{"formula": "IrNiSn4", "sg": "P4/mmm, #123", "xc": "PET-OMat-S (machine-learned potential)", "G_Hill [GPa]": 34.29, "modulus of elasticity (Hill average) [GPa]": 91.25, "elastic stiffness coefficient c11 [GPa]": 130.9, "elastic stiffness coefficient c12 [GPa]": 74.61, "elastic stiffness coefficient c13 [GPa]": 62.29, "elastic stiffness coefficient c33 [GPa]": 148.1}
{"formula": "In4Ga2P3As3", "sg": "P3m1", "xc": "PBEsol", "G_Hill [GPa]": 31.95, "modulus of elasticity (Hill average) [GPa]": 82.12, "elastic stiffness coefficient c11 [GPa]": 110.8, "elastic stiffness coefficient c12 [GPa]": 42.74, "elastic stiffness coefficient c13 [GPa]": 35.47, "elastic stiffness coefficient c33 [GPa]": 124.2}